{"formula": "PbSnTeSe", "sg": "Cm", "xc": "r2SCAN+rVV10", "mean distance from Te to its 3 nearest neighbours [Å]": 3.032}